Simulation summary

HSE06-D3(BJ)//r2SCAN+rVV10 predicts that the reaction O-H* + Zr(NMe2)4 → O-Zr(NMe2)3* + HNMe2 (first ligand exchange) on monoclinic ZrO2(-111) with a bridging hydroxyl coverage of 4.5 OH/nm² (cell cross-section 1.33 nm² parallel to the surface) (remark: r2SCAN+rVV10 missed its lab check on barriers; a higher saddle may lie on the way; a lower path may exist; the path ends above the lowest product, and the step's own rise may be far lower) has an overall barrier (largest rise from any state to a later one, desorption included) of 0.64 eV.
harmonic transition-state theory on RPBE//rev-vdW-DF2 predicts that the reaction IrCp(CO)2* → Ir(CO)2* + (Cp)* on Ir(111) precovered with 5.6 NH per nm² (1.61 nm² of surface per periodic cell) (remark: the layer rearranges into a lower form than its reference; the layer has a lower arrangement that the search missed; the barrier may be too high, as the path starts above the reactants' lowest state; counts from the reactant's rearranged layer; the top may be too high, as its layer is in a higher form than the reactant's; the search may have missed a lower arrangement of the layer; no saddle was found on the path; may be too fast, as any rise to the separated fragments isn't counted) has a log10 of the forward rate constant in s⁻¹ (200 °C) of -9.8, a log10 of the forward rate constant in s⁻¹ (300 °C) of -5.5 and a log10 of the forward rate constant in s⁻¹ (400 °C) of -2.4.
r2SCAN+rVV10 gives a surface Si atom (bonded to 3 Ni and Si, and to Si of the adsorbate; 0.5 Å above the adsorbate-free surface's top heavy atom) beside intact adsorbed SiH2 on bare NiSi(010), in the setting Pnma, whose b is the shortest axis (coverage 0.89 per nm²) (remark: the thin slab distorts; the surface is metastable, as it has a lower form; at best metastable, as a reacted form is lower; a bond of the surface opens) a shortest bond length Si-Ni of 2.35 Å, a longest bond length Si-Ni of 2.49 Å, a bond length Si-Si of 2.40 Å and a bond length Si-Si (to the adsorbate) of 2.39 Å.
GGA-PBEsol gives AlN, layered hexagonal, buckling suppressed by constraint, cation-site dopants Zn (8.33%) and Ti (8.33%) (lattice-matched in plane to wurtzite (0001), biaxially strained by +3%, one SQS supercell (Al40Zn4Ti4N48)) (remark: not checked against measurements) an energy relative to the wurtzite film of 131.8 meV per formula unit.
PBEsol on r2SCAN geometries gives vacancy-mediated migration of antimony in RuTi [Pm-3m, no. 221] (replacing titanium, with a titanium-site vacancy as its partner) (remark: the same calculation in r2SCAN missed its lab check) an activation energy of diffusion at a fixed vacancy concentration of 2.51 eV.
r2SCAN+rVV10 gives the band of the bend of SiH bonded to Si (mixed with the bend of SiH bonded to three Si; one mode per cell) at the reacting site after the step SiH2Cl* → SiH* + HCl(g) (at two bonded surface atoms (Si-SiH2Cl and Si-H)) on otherwise H-terminated Si(110) (cell covering 1.3 square nanometres) (remark: not checked against measurements; the product may have lower forms) an infrared intensity (per cell, field normal to the surface) of 2.8 km/mol.
r2SCAN + T-matrix and Boltzmann transport predicts that Ba on In's site in bixbyite In2O3 [Ia-3] (S6-symmetric In site, charge -1, no free-carrier scattering, 1e20 defects/cm³) (remark: this method missed its lab check on dopants that give free carriers; the defect's scattering is probably a little low) has a lattice thermal conductivity at 300 K (with only the defect's force-constant change) of 10.5 W/(m K).
G0W0@ωB97X-D3(BJ)//ωB97X-D3(BJ) predicts that gaseous PFBr2 (name: dibromofluorophosphine) (remark: not checked against measurements) has a binding energy of occupied level 10 (counted from the highest, with levels of like energy grouped) of 20.7 eV, a binding energy of occupied level 11 (counted from the highest, with levels of like energy grouped) of 24.8 eV, a binding energy of occupied level 12 (counted from the highest, with levels of like energy grouped) of 25.8 eV and a binding energy of occupied level 13 (counted from the highest, with levels of like energy grouped) of 38.4 eV.